Simulation summary

Compound; Space group; System; Functional; Remark; Result
YAG (Y3Al5O12); Ia-3d; Ga on Y's site; DD-RSH-CAM; -; "d_NN(Ga–O) at q = +3 1.90 angstrom; Ga dopant offset from the lattice site at q = +3 0.74 angstrom; d_NN(Ga–O) at q = +2 1.93 angstrom; Ga dopant offset from the lattice site at q = +2 0.68 angstrom; d_NN(Ga–O) at q = +1 1.90 angstrom; Ga dopant offset from the lattice site at q = +1 0.74 angstrom"
α-quartz germanium dioxide; -; gallium substitutional on germanium (Ga_{Ge}); r²SCAN; -; "d_NN(Ga–O) at q = +3 1.76 angstrom; Ga dopant offset from the lattice site at q = +3 2.05 angstrom; d_NN(Ga–O) at q = 0 1.79 angstrom; Ga dopant offset from the lattice site at q = 0 0.26 angstrom"
ordered Hf0.5Zr0.5O2; Cmmm; gallium substitutional on hafnium (Ga_{Hf}); DD-RSH-CAM; this charge state isn't settled; "d_NN(Ga–O) at q = -3 2.29 angstrom; Ga dopant offset from the lattice site at q = -3 0.00 angstrom"